Simulation summary

Q: What does PBE give for C5 Hf2 Nb1 Ta1 Ti1 (space group Imm2) (remark: doubtful: it includes the strain energy of another functional's geometry)?
A: The mixing enthalpy with respect to Imm2 Hf₂NbTi₂C₅ and Imm2 Hf₂NbTa₂C₅ is -19.37 meV per atom.